DFT results

LDA run on Sc4IrAg2Zn (R-3m) finished: mean density of states in a window of roughly ±0.2 eV centred on EF = 0.732 states/eV per atom
PBEsol run on AsCu3Se4 (I-42m), [100], [001] shear strain component = +3.6% finished: mean density of states in a window of roughly ±0.2 eV centred on EF = 0.342 states/eV per atom, energy relative to the unstrained structure = 2.848 meV per atom, shearing stress (τ) = 1.169 GPa